tetragonal BaAg₆As₂ (space group #123)
functional: r2SCAN meta-GGA
Ba 5p PDOS per atom integrated over occupied states: 6.0
centroid of the occupied Ba 5p PDOS (EF = 0): -13.75 eV
Ag 4d PDOS per atom integrated over occupied states: 9.9
centroid of the occupied Ag 4d PDOS (EF = 0): -4.71 eV
As 4s PDOS per atom integrated over occupied states: 1.8
centroid of the occupied As 4s PDOS (EF = 0): -10.72 eV

orthorhombic Ni₄Pd (space group #71)
functional: r2SCAN meta-GGA
plasma frequency ωp: 6.54 eV
√⟨v_F²⟩: 3.99 ×10⁵ m/s
bulk resistivity × electron mean free path: 6.00 ×10⁻¹⁶ Ω m²
smallest intraband plasma frequency: 6.28 eV
max. plasma freq.: 6.91 eV
ρλ product along the best axis: 5.06 ×10⁻¹⁶ Ω m²

trigonal TlZnScCl₆ (space group #163)
functional: r2SCAN+rVV10
Tl 6s PDOS per atom integrated over occupied states: 2.0
barycentre of the filled part of the Tl 6s band referenced to the valence band edge Ev: -2.70 eV
Tl 6p PDOS per atom integrated over occupied states: 0.7
Zn 3d PDOS per atom integrated over occupied states: 10
barycentre of the filled part of the Zn 3d band referenced to the valence band edge Ev: -5.42 eV
Sc 3d PDOS per atom integrated over occupied states: 1.5

LaRh2As (space group Cmcm)
functional: r2SCAN meta-GGA
first-neighbor distance r(Rh–As): 2.43 angstrom
first-neighbor distance r(La–Rh): 3.04 angstrom